Simulation summary

Compound & Symmetry & Case & Method & Remark & Result \\
\hline
CoNiGeSi(0 1 0) & No. 26 & film 5.7 angstroms in thickness & DFT-LDA & - & average nearest-neighbour interatomic distance 2.215 Å; slab thickness between the outermost nuclei 4.550 Å; separation of the closest pair of atoms 2.174 Å \\
Ti2BC & P21/m & (100) surface, 8.7 Å film & GGA-PBEsol & - & average nearest-neighbour interatomic distance 2.000 Å; slab thickness between the outermost nuclei 7.345 Å; separation of the closest pair of atoms 1.768 Å \\
KO$_4$Cl(0 0 1) & No. 62 & film 3.6 angstroms in thickness & GGA-PBEsol & - & average nearest-neighbour interatomic distance 1.681 Å; slab thickness between the outermost nuclei 2.593 Å; separation of the closest pair of atoms 1.457 Å \\
RbC$_8$(10$\bar{1}$0) & No. 191 & film 17.2 angstroms in thickness & GGA-PBE & - & average nearest-neighbour interatomic distance 1.615 Å; slab thickness between the outermost nuclei 18.21 Å; separation of the closest pair of atoms 1.430 Å \\
W$_4$Mo(0001) & No. 166 & film 18.2 angstroms in thickness & GGA-PBEsol & - & average nearest-neighbour interatomic distance 2.644 Å; slab thickness between the outermost nuclei 16.76 Å; separation of the closest pair of atoms 2.480 Å \\
vacancy-ordered double perovskite Cs$_2$SnI$_6$(1 1 1) & - & film 13.3 angstroms in thickness & GGA-PBEsol & - & average nearest-neighbour interatomic distance 3.113 Å; slab thickness between the outermost nuclei 9.990 Å; separation of the closest pair of atoms 2.858 Å \\
NaCl-type BaTe(1 1 0) & - & film 14.7 angstroms in thickness & GGA-PBEsol & - & average nearest-neighbour interatomic distance 3.394 Å; slab thickness between the outermost nuclei 12.27 Å; separation of the closest pair of atoms 3.345 Å \\
Tl$_2$O & No. 166 & free-standing 2D crystal, 4 ML & r2SCAN+D3(BJ) & - & average nearest-neighbour interatomic distance 2.533 Å; thickness between the outermost atoms 22.30 Å; average interlayer distance d 6.420 Å \\
Au & - & (111)-oriented film, approximately 12 Å thick, with Ag on the outermost Au sites & GGA-PBEsol & - & average nearest-neighbour interatomic distance 2.864 Å; thickness between the outermost atoms 9.337 Å; substituent–host nearest-neighbor distance in the film 2.857 Å \\
LaOBiTe$_2$(1 1 0) & No. 129 & film 4.2 angstroms in thickness & r²SCAN & - & average nearest-neighbour interatomic distance 2.605 Å; slab thickness between the outermost nuclei 5.346 Å; separation of the closest pair of atoms 2.244 Å \\
ε-TaN(10$\bar{1}$0) & No. 189 & film 16.6 angstroms in thickness & GGA-PBE & - & average nearest-neighbour interatomic distance 2.093 Å; slab thickness between the outermost nuclei 14.73 Å; separation of the closest pair of atoms 2.050 Å \\
In4GaP3Sb2 & R3m & (11-20) surface, 8.5 Å film & GGA-PBEsol & - & average nearest-neighbour interatomic distance 2.544 Å; slab thickness between the outermost nuclei 7.739 Å; separation of the closest pair of atoms 2.373 Å \\
MoB & I41/amd & (110) surface, 4.4 Å film & GGA-PBE & - & average nearest-neighbour interatomic distance 2.027 Å; slab thickness between the outermost nuclei 2.700 Å; separation of the closest pair of atoms 1.771 Å \\
TiSi$_2$ & - & (001)-oriented film, approximately 11 Å thick, with Zr on the outermost Ti sites & GGA-PBEsol & - & average nearest-neighbour interatomic distance 2.543 Å; thickness between the outermost atoms 8.937 Å; substituent–host nearest-neighbor distance in the film 2.718 Å \\
quartz-type GeO$_2$(0001) & - & film 9.4 angstroms in thickness & DFT-LDA & doubtful & average nearest-neighbour interatomic distance 1.736 Å; separation of the closest pair of atoms 1.715 Å \\
Ni2In-type MnNiGe(11$\bar{2}$0) & - & film 6.1 angstroms in thickness & GGA-PBE & - & average nearest-neighbour interatomic distance 2.466 Å; slab thickness between the outermost nuclei 4.408 Å; separation of the closest pair of atoms 2.357 Å \\
RuAl$_2$(1 0 0) & No. 139 & film 9.4 angstroms in thickness & r²SCAN & - & average nearest-neighbour interatomic distance 2.548 Å; slab thickness between the outermost nuclei 7.736 Å; separation of the closest pair of atoms 2.473 Å \\
InGa$_2$As$_3$(1 0 0) & No. 44 & film 8.1 angstroms in thickness & DFT-LDA & - & average nearest-neighbour interatomic distance 2.454 Å; slab thickness between the outermost nuclei 6.733 Å; separation of the closest pair of atoms 2.414 Å \\
zinc-blende GaAs & F-43m & (110) surface, 8.1 Å film & GGA-PBE & - & average nearest-neighbour interatomic distance 2.479 Å; slab thickness between the outermost nuclei 6.636 Å; separation of the closest pair of atoms 2.466 Å \\
In$_2$SeS(1 0 0) & No. 31 & film 8.1 angstroms in thickness & GGA-PBEsol & - & average nearest-neighbour interatomic distance 2.596 Å; slab thickness between the outermost nuclei 8.502 Å; separation of the closest pair of atoms 2.517 Å \\
LaRh$_2$B$_2$C(1 0 0) & No. 139 & film 5.8 angstroms in thickness & GGA-PBEsol & - & average nearest-neighbour interatomic distance 1.910 Å; slab thickness between the outermost nuclei 3.963 Å; separation of the closest pair of atoms 1.465 Å \\
ferroelectric LiNbO3 & R3c & (11-20) surface, 7.6 Å film & DFT-LDA & - & average nearest-neighbour interatomic distance 1.871 Å; slab thickness between the outermost nuclei 7.733 Å; separation of the closest pair of atoms 1.757 Å \\
rock-salt LaP(0 0 1) & - & film 9.1 angstroms in thickness & GGA-PBE & - & average nearest-neighbour interatomic distance 2.958 Å; slab thickness between the outermost nuclei 5.959 Å; separation of the closest pair of atoms 2.937 Å \\
pyrite-type PtSb$_2$(0 0 1) & - & film 6.5 angstroms in thickness & GGA-PBE & - & average nearest-neighbour interatomic distance 2.624 Å; slab thickness between the outermost nuclei 4.601 Å; separation of the closest pair of atoms 2.622 Å \\
WMoSe$_3$Te & No. 10 & free-standing 2D crystal, 1L nanosheet & PBE+D3(BJ) & - & average nearest-neighbour interatomic distance 2.563 Å; thickness between the outermost atoms 3.571 Å; unit-cell parameter a 3.343 Å; b-axis lattice constant 5.772 Å \\
SrCaSTe(11$\bar{2}$0) & No. 160 & film 6.6 angstroms in thickness & GGA-PBE & - & average nearest-neighbour interatomic distance 2.910 Å; slab thickness between the outermost nuclei 4.934 Å; separation of the closest pair of atoms 2.755 Å \\
Nb4C2PS & P-6m2 & (11-20) surface, 5.0 Å film & GGA-PBE & - & average nearest-neighbour interatomic distance 2.238 Å; slab thickness between the outermost nuclei 3.926 Å; separation of the closest pair of atoms 2.126 Å \\
NaAlSi & - & (100)-oriented film, approximately 8 Å thick, with Sn on the outermost Al sites & GGA-PBEsol & - & average nearest-neighbour interatomic distance 2.719 Å; thickness between the outermost atoms 6.753 Å; substituent–host nearest-neighbor distance in the film 2.653 Å \\
AlBP2 & Cm & (010) surface, 5.0 Å film & GGA-PBEsol & - & average nearest-neighbour interatomic distance 2.032 Å; slab thickness between the outermost nuclei 4.082 Å; separation of the closest pair of atoms 1.768 Å \\
zinc-blende InSb(1 1 0) & No. 216 & film 11.5 angstroms in thickness & GGA-PBEsol & - & average nearest-neighbour interatomic distance 2.810 Å; slab thickness between the outermost nuclei 9.778 Å; separation of the closest pair of atoms 2.791 Å \\
TiPt$_3$ & - & (111)-oriented film, approximately 9 Å thick, with Ir on the outermost Pt sites & GGA-PBEsol & - & average nearest-neighbour interatomic distance 2.616 Å; thickness between the outermost atoms 6.602 Å; substituent–host nearest-neighbor distance in the film 2.532 Å \\
PbPTe3 & R-3 & sheet, 1 layer & r2SCAN+rVV10 & - & average nearest-neighbour interatomic distance 2.576 Å; thickness between the outermost atoms 3.745 Å; unit-cell parameter a 7.413 Å \\